monoclinic B2Nb2SO7 (Cm); DFT-PBEsol; mean shortest distance from O to any other atom: 1.475 angstrom; mean shortest distance from S to any other atom: 1.890 angstrom
monoclinic Li2N2S5O (C2); DFT (LDA); mean shortest distance from O to any other atom: 1.278 angstrom; mean shortest distance from S to any other atom: 1.662 angstrom